Calculated properties

Compound	Symmetry	Theory	Cell volume per atom [Å³ per atom]
cubic Ca6SiGeN2	Fm-3m, no. 225	LAK	22.3
monoclinic HfTiSe4	C2/m, no. 12	r2SCAN+D3(BJ)	23.6